Calculated properties

KScS2 [P63/mmc] by SevenNet-l3i5 (machine-learned potential) → C<sub>44</sub> 26.99 GPa, ν<sub>H</sub> 0.264, polycrystalline longitudinal elastic wave velocity v<sub>l</sub> 5.874 km/s, shear sound speed (polycrystalline) 3.327 km/s, elastic Debye temperature θ<sub>D</sub> 386.1 K
AlLiPdSc [F-43m, #216], keeping the ScNiLiAl lattice by HSE06 → C<sub>44</sub> 76.09 GPa, ν<sub>H</sub> 0.313, polycrystalline longitudinal elastic wave velocity v<sub>l</sub> 6.419 km/s, shear sound speed (polycrystalline) 3.349 km/s, elastic Debye temperature θ<sub>D</sub> 456.4 K
As<sub>2</sub>CSc<sub>4</sub> [I4/mmm, #139], keeping the Sc<sub>4</sub>CSb<sub>2</sub> lattice by PET-OMat-S (machine-learned potential) → C<sub>44</sub> 28.89 GPa, ν<sub>H</sub> 0.163, polycrystalline longitudinal elastic wave velocity v<sub>l</sub> 4.871 km/s, shear sound speed (polycrystalline) 3.091 km/s, elastic Debye temperature θ<sub>D</sub> 366.2 K
AlGaInP<sub>3</sub> [I4mm, #107] by PET-MAD-S 1.6 (machine-learned potential) → C<sub>44</sub> 41.74 GPa, ν<sub>H</sub> 0.264, polycrystalline longitudinal elastic wave velocity v<sub>l</sub> 5.720 km/s, shear sound speed (polycrystalline) 3.238 km/s, elastic Debye temperature θ<sub>D</sub> 399.1 K
Ag<sub>2</sub>Pd<sub>5</sub>S [I4mm, #107] by PET-OMat-S (machine-learned potential) → C<sub>44</sub> 26.69 GPa, ν<sub>H</sub> 0.376
Ga2Al2As3Sb [R3m], on the lattice of Ga2Al2P3Sb by PET-MAD-S 1.6 (machine-learned potential) → C<sub>44</sub> 32.56 GPa, ν<sub>H</sub> 0.317, polycrystalline longitudinal elastic wave velocity v<sub>l</sub> 5.251 km/s, shear sound speed (polycrystalline) 2.718 km/s, elastic Debye temperature θ<sub>D</sub> 321.3 K
Pb2SiGe2 [R3m] by PET-OMat-S (machine-learned potential) → C<sub>44</sub> 1.38 GPa, ν<sub>H</sub> 0.431
Cs2GeCl5Br [I4mm] by PET-MAD-S 1.6 (machine-learned potential) → C<sub>44</sub> 8.47 GPa, ν<sub>H</sub> 0.285, polycrystalline longitudinal elastic wave velocity v<sub>l</sub> 2.361 km/s, shear sound speed (polycrystalline) 1.294 km/s, elastic Debye temperature θ<sub>D</sub> 136.2 K
ordered MoS<sub>1.75</sub>Te<sub>0.25</sub> [P3m1, #156] by rVV10 → C<sub>44</sub> 13.76 GPa, ν<sub>H</sub> 0.242
Al<sub>2</sub>InS<sub>8</sub>Sr<sub>2</sub>V [P-42m, #111] by PET-OMat-S (machine-learned potential) → C<sub>44</sub> 11.03 GPa, ν<sub>H</sub> 0.290, polycrystalline longitudinal elastic wave velocity v<sub>l</sub> 4.129 km/s, shear sound speed (polycrystalline) 2.246 km/s, elastic Debye temperature θ<sub>D</sub> 253.9 K
CaNa<sub>3</sub>Se<sub>4</sub>Y [P-43m, #215] by PBEsol → C<sub>44</sub> 9.07 GPa, ν<sub>H</sub> 0.380, polycrystalline longitudinal elastic wave velocity v<sub>l</sub> 3.923 km/s, shear sound speed (polycrystalline) 1.726 km/s, elastic Debye temperature θ<sub>D</sub> 186.2 K
Ag<sub>3</sub>Ir<sub>6</sub>Ru [P3m1, #156] by MACE-MPA-0 (machine-learned potential) → C<sub>44</sub> 39.68 GPa, ν<sub>H</sub> 0.341, polycrystalline longitudinal elastic wave velocity v<sub>l</sub> 4.369 km/s, shear sound speed (polycrystalline) 2.146 km/s, elastic Debye temperature θ<sub>D</sub> 289.5 K
ordered Sr<sub>0.5</sub>Ca<sub>0.5</sub>AuF<sub>4</sub> [I422, #97] by SevenNet-0 (machine-learned potential) → C<sub>44</sub> 27.04 GPa, ν<sub>H</sub> 0.356, polycrystalline longitudinal elastic wave velocity v<sub>l</sub> 3.924 km/s, shear sound speed (polycrystalline) 1.856 km/s, elastic Debye temperature θ<sub>D</sub> 248.3 K
AgBaGa<sub>6</sub> [P4/mmm, #123] by PBEsol → C<sub>44</sub> 34.58 GPa, ν<sub>H</sub> 0.307, polycrystalline longitudinal elastic wave velocity v<sub>l</sub> 3.818 km/s, shear sound speed (polycrystalline) 2.015 km/s, elastic Debye temperature θ<sub>D</sub> 245.0 K
In2Al3NP4 [R3m] by GFN1-xTB (tight binding) → C<sub>44</sub> 23.93 GPa, ν<sub>H</sub> 0.329, empirically predicted hardness H<sub>V</sub> 3.987 GPa, polycrystalline longitudinal elastic wave velocity v<sub>l</sub> 5.500 km/s, shear sound speed (polycrystalline) 2.777 km/s, elastic Debye temperature θ<sub>D</sub> 332.1 K
NbNi2Al3 [P4/mmm] by PET-OMat-S (machine-learned potential) → C<sub>44</sub> 114.4 GPa, ν<sub>H</sub> 0.276, polycrystalline longitudinal elastic wave velocity v<sub>l</sub> 6.675 km/s, shear sound speed (polycrystalline) 3.710 km/s, elastic Debye temperature θ<sub>D</sub> 515.5 K
Mg<sub>2</sub>Pu [Fd-3m, #227] by LDA → C<sub>44</sub> 15.54 GPa, max. atomic spin moment m<sub>s</sub> 5.382 μ_B, ν<sub>H</sub> 0.296, polycrystalline longitudinal elastic wave velocity v<sub>l</sub> 3.140 km/s, shear sound speed (polycrystalline) 1.691 km/s, elastic Debye temperature θ<sub>D</sub> 196.6 K
Hf4B2GeZn [P-6m2] by PET-MAD-S 1.6 (machine-learned potential) → C<sub>44</sub> 59.31 GPa, ν<sub>H</sub> 0.281, polycrystalline longitudinal elastic wave velocity v<sub>l</sub> 4.155 km/s, shear sound speed (polycrystalline) 2.295 km/s, elastic Debye temperature θ<sub>D</sub> 295.5 K
CrHfN<sub>3</sub>V [P3m1, #156] by SevenNet-0 (machine-learned potential) → C<sub>44</sub> 26.44 GPa, ν<sub>H</sub> 0.434, polycrystalline longitudinal elastic wave velocity v<sub>l</sub> 5.653 km/s, shear sound speed (polycrystalline) 1.935 km/s, elastic Debye temperature θ<sub>D</sub> 306.8 K
Al<sub>2</sub>FeHgRh<sub>4</sub> [P4/mmm, #123] by MACE-MPA-0 (machine-learned potential) → C<sub>44</sub> 91.28 GPa, ν<sub>H</sub> 0.347, polycrystalline longitudinal elastic wave velocity v<sub>l</sub> 5.176 km/s, shear sound speed (polycrystalline) 2.504 km/s, elastic Debye temperature θ<sub>D</sub> 342.1 K
AlCo<sub>4</sub>Mn<sub>2</sub>Sn [R-3m, #166], keeping the Mn<sub>2</sub>Co<sub>4</sub>AlGe lattice by PET-OMat-S (machine-learned potential) → C<sub>44</sub> 99.29 GPa, ν<sub>H</sub> 0.296, polycrystalline longitudinal elastic wave velocity v<sub>l</sub> 6.666 km/s, shear sound speed (polycrystalline) 3.588 km/s, elastic Debye temperature θ<sub>D</sub> 526.2 K
Co<sub>3</sub>Sc<sub>2</sub>Sn<sub>2</sub> [R3m, #160] by PET-OMat-S (machine-learned potential) → C<sub>44</sub> 66.64 GPa, ν<sub>H</sub> 0.281, polycrystalline longitudinal elastic wave velocity v<sub>l</sub> 5.241 km/s, shear sound speed (polycrystalline) 2.894 km/s, elastic Debye temperature θ<sub>D</sub> 375.7 K
Ag<sub>2</sub>BaSe<sub>4</sub>Si [I-42m, #121] by PET-MAD-S 1.6 (machine-learned potential) → C<sub>44</sub> 15.18 GPa, ν<sub>H</sub> 0.345, polycrystalline longitudinal elastic wave velocity v<sub>l</sub> 3.391 km/s, shear sound speed (polycrystalline) 1.649 km/s, elastic Debye temperature θ<sub>D</sub> 185.6 K
NpP<sub>2</sub> [P4/nmm, #129] by PET-OMat-S (machine-learned potential) → C<sub>44</sub> 40.87 GPa, ν<sub>H</sub> 0.263, polycrystalline longitudinal elastic wave velocity v<sub>l</sub> 4.335 km/s, shear sound speed (polycrystalline) 2.458 km/s, elastic Debye temperature θ<sub>D</sub> 309.4 K